Simulation summary

r2SCAN+rVV10//rev-vdW-DF2 predicts that HCHO(a) → CH2(a) + O(a) on the Si-terminated (10-12) face of TaSi2 (remark: not checked against measurements; the surface itself rearranges) has a ΔE of reaction with adsorbates at infinite separation of -1.36 eV. RPBE//r2SCAN+rVV10 predicts that the reaction O-Hf(C5H5)(NMe2)2* + H → O-Hf(C5H5)(NMe2)* + HNMe2 (ligand's removal by a hydrogen atom; following O-H* + HfCp(NMe2)3 → O-Hf(C5H5)(NMe2)2* + HNMe2; the grafted Hf is bonded to one O of the surface) on α-cristobalite SiO2(101) surface with a single-silanol density of 4.9 nm⁻² (surface supercell of 1.63 nm²) (remark: not checked against measurements; other bonds change too) has an energy of the separated products relative to the separated reactants of -0.84 eV, an energy of the adsorbed products relative to the separated reactants, before desorption of -0.97 eV and an E_des of the gaseous product of 0.14 eV. r2SCAN+rVV10//rev-vdW-DF2 predicts that CH3N* → CH3* + N* on Al/Sc-terminated Al3Sc(111) (remark: not checked against measurements) has a ΔE of reaction with adsorbates at infinite separation of 0.25 eV. RPBE//rev-vdW-DF2 gives the reaction cyclo[CH(SiCl)CHCHCHCH]* → (Cp)* + SiCl* on Si-terminated ZrSi2(021) (axes c < a < b) (remark: not checked against measurements) a ΔE of reaction with adsorbates at infinite separation of -0.69 eV. rev-vdW-DF2 gives the reaction Ti(N(CH3)2)2(CH3)Cl* + H* → Ti(N(CH3)2)2Cl* + CH4* on Al-terminated Al3Ti(110) (remark: this method puts whole depositions too far uphill) a ΔE of reaction with adsorbates at infinite separation of -0.57 eV. rev-vdW-DF2 on r2SCAN+rVV10 geometries gives the reaction Si-O + NH3 → Si-NH2 + H-O of one molecule with one Si-O bond in organosilicate glass (SiCOH) with CH3/Si = 1 (Si22C22O33H66 model) (one typical bond, r = 1.62 Å, θ(Si–O–Si) = 150°, nearest neighbors of attacked Si: 3 O and 1 C, of leaving O: 2 Si) (remark: the same calculation in r2SCAN+rVV10 missed its lab check on reaction energies; the glass is a bond-switching model) an energy change on reaction, starting from the free gas and the gas-free glass (negative when favoured) of 0.33 eV. rev-vdW-DF2//r2SCAN+rVV10 gives the etch step (*Ge)2GeCl2 → the surface without it + GeCl2(g) (GeCl2 leaving; once the site has reacted with 1 Cl2) on Ge(100)-(2×1), with one Cl on each dimer atom (1.28 nm² cell) (remark: not checked against measurements; includes the strain of a crowded layer) a reaction energy to the adsorbed products, before desorption of 0.05 eV. rev-vdW-DF2 gives the reaction cod* + O* → cyclo[CCH2CH2CHCHCH2CH2CH]* + OH* on Ir(211) (cod: 1,5-cyclooctadiene) (remark: not checked against measurements) a ΔE of reaction with adsorbates at infinite separation of -0.13 eV. RPBE//rev-vdW-DF2 predicts that SiBrI* decomposition to SiI* + Br* on the Si termination of C49-TiSi2(021) in the a < c < b cell setting (remark: not checked against measurements) has a ΔE of reaction with adsorbates at infinite separation of -0.93 eV. RPBE//rev-vdW-DF2 gives the decomposition of surface-bound CH3CC to surface-bound CH2CC and hydrogen adatom on W(110) (remark: not checked against measurements) a ΔE of reaction with adsorbates at infinite separation of 0.23 eV. HSE06-D3(BJ)//r2SCAN+rVV10 gives the reaction O-H* + CoCp2 → O-Co(C5H5)* + CpH (CoCp2 = bis(cyclopentadienyl)cobalt) on amorphous Al2O3 with 7.2 OH per 100 Å² of surface (supercell area of 1.11 nm²) (remark: not checked against measurements; one patch of a glass that a learned potential made; the slab has a lower form) a ΔE, separated reactants → adsorbed products of 0.06 eV. rev-vdW-DF2 predicts that the reaction [CH3][N]1[Si]2[N]([CH3])[C]12[CH3]* → cyclo[C(CH3)(NCH3)N(CH3)Si]* on Ru(10-11) (remark: not checked against measurements; a bond is so stretched that an adsorbate may be little more than its pieces; a pose with a barely broken bond is lower) has a ΔE of reaction with adsorbates at infinite separation of -0.27 eV. optB88-vdW//rev-vdW-DF2 gives the reaction MoO(OH)Cl2* → MoOCl2* + OH* on Mo(110) (remark: this method puts whole depositions too far uphill) a ΔE of reaction with adsorbates at infinite separation of -0.29 eV. rev-vdW-DF2 gives SiOC(CH3)(CHC(CH3)(O))(a) fragmentation to acac(a) + Si(a) on (111)-oriented nickel (acac: acetylacetonate) (remark: not checked against measurements) a ΔE of reaction with adsorbates at infinite separation of 0.35 eV. optB88-vdW//r2SCAN+rVV10 predicts that the reaction [C5H8O2]H* + RuO4 → [C5H8O2]ORuO2(OH)* at a full inhibitor layer of pivalic acid (bound by tBuCOOH + NH2* → C5H9O2* + NH3; 3.4 per nm²), less one molecule per cell, on amorphous Si3N4 with 4.3 NH2 and 4.3 NH per nm² (1.16 nm² cell) (remark: not checked against measurements; its edge-sharing tetrahedra may be unusually reactive; one patch of a glass that a learned potential made; the slab has a lower form) has a ΔE, separated reactants → adsorbed products of -1.16 eV. rev-vdW-DF2 gives the surface step NH3* + I* → NH2* + HI* on the Al/Co-terminated (110) face of CoAl (remark: not checked against measurements) a ΔE of reaction with adsorbates at infinite separation of 1.84 eV.